Calculated properties

r²SCAN+rVV10 predicts that CH3F adsorbed on Ru(0001), with a full layer of H in fcc hollows (coverage 0.99 per nm², intact) has a net Bader charge of the adsorbate of -0.02 e and a ΔWF on adsorption of -0.30 eV.